Simulation summary

Pt2PdSi [Pnma] by DFT (PBE) -> net spin moment 0.00 Bohr magnetons per atom
Ir₂TaSi [Pnma, No. 62] by r2SCAN meta-GGA -> net spin moment 0.00 Bohr magnetons per atom
Ag6V2O7 [R-3] by r2SCAN+rVV10 -> net spin moment 0.00 Bohr magnetons per atom
B1 indium nitride by r2SCAN meta-GGA -> net spin moment 0.00 Bohr magnetons per atom
Mg₄Mn₅(AsO₄)₆ [I4̄, No. 82] by r2SCAN+U -> net spin moment 0.00 Bohr magnetons per atom
BPH₃F₅ [P1̄, No. 2] by r2SCAN+D4 -> net spin moment 0.00 Bohr magnetons per atom
Hg₅Cd₂Se₂I₁₀ [Amm2, No. 38] by DFT (PBE) -> net spin moment 0.00 Bohr magnetons per atom
BiPtTe [P2₁3, No. 198] by r2SCAN meta-GGA -> net spin moment 0.00 Bohr magnetons per atom